[AM05] rhombohedral zinc indium telluride Zn₃In₂Te₂ in R3̄m, #166, same cell size and shape as Ni₃In₂Te₂ (remark: doubtful): N(E) within ~0.2 eV of EF = 0.381 states/eV per atom
[optB88-vdW] trigonal intermetallic Ru₂CuAl₃ in P3m1, #156: N(E) within ~0.2 eV of EF = 0.605 states/eV per atom
[DFT (PBEsol)] BaMgCu2P2 in P-3m1, +1% biaxial strain in the (11-20) plane: N(E) within ~0.2 eV of EF = 0.116 states/eV per atom, strain energy per atom = 1.763 meV/atom, mean in-plane stress (negative in compression) = 1.513 GPa
[r2SCAN meta-GGA] cubic intermetallic Ca₃Mg in Pm3̄m, #221: N(E) within ~0.2 eV of EF = 1.056 states/eV per atom, mean carrier speed at the Fermi energy = 3.720 10⁵ m/s
[r²SCAN+D3(BJ)+SOC] Sc3ZrCu2 in P4/mmm, +2.4% biaxial strain in the (001) plane: N(E) within ~0.2 eV of EF = 0.828 states/eV per atom, mean in-plane stress (negative in compression) = 3.401 GPa
[OFR2] Ru3Ir in Pmm2: N(E) within ~0.2 eV of EF = 0.825 states/eV per atom, energy relative to the P63/mmc phase = 8.63 meV/atom
[r2SCAN meta-GGA] tetragonal lanthanum iron germanide LaFeGe₃ in I4mm, #107: N(E) within ~0.2 eV of EF = 0.485 states/eV per atom
[vdW-DF-cx] hexagonal intermetallic Pt₅In in P6̄2m, #189, +1.6% (0001) biaxial strain: N(E) within ~0.2 eV of EF = 1.066 states/eV per atom, strain energy per atom = 6.485 meV/atom, mean in-plane stress (negative in compression) = 4.016 GPa
[DFT (PBEsol)] cubic intermetallic Ba₂Rh in Fm3̄m, #225, same cell size and shape as Sr₂Rh: N(E) within ~0.2 eV of EF = 0.723 states/eV per atom, mean carrier speed at the Fermi energy = 4.517 10⁵ m/s
[DFT (PBEsol)] cubic intermetallic TiNi₄Ga in F4̄3m, #216, same cell size and shape as ZrNi₄Ga: N(E) within ~0.2 eV of EF = 0.957 states/eV per atom, isotropically averaged Drude plasma energy = 2.881 eV, orientationally averaged ρλ figure of merit = 14.27 10⁻¹⁶ Ω m²
[DFT (PBEsol)] Nb2CuCS2 in P3m1, -0.5% biaxial strain in the (11-20) plane: N(E) within ~0.2 eV of EF = 0.276 states/eV per atom, strain energy per atom = 0.756 meV/atom, mean in-plane stress (negative in compression) = -1.703 GPa
[MS0] trigonal intermetallic Ta₃W₂Mo in P3m1, #156: N(E) within ~0.2 eV of EF = 0.728 states/eV per atom
[DFT-LDA] tetragonal intermetallic Co₂IrAl₃ in P4/mmm, #123: N(E) within ~0.2 eV of EF = 0.447 states/eV per atom, maximum site-projected spin moment = 0.000 μB
[WC] RuAuZnSn in F-43m: N(E) within ~0.2 eV of EF = 0.756 states/eV per atom, mean carrier speed at the Fermi energy = 4.518 10⁵ m/s
[r2SCAN meta-GGA] VIr3 in Pm-3m, at 3 GPa: N(E) within ~0.2 eV of EF = 0.476 states/eV per atom, mean carrier speed at the Fermi energy = 5.262 10⁵ m/s
[HSE06 hybrid DFT] orthorhombic intermetallic PtSn₂ in Pnnm, #58: N(E) within ~0.2 eV of EF = 0.425 states/eV per atom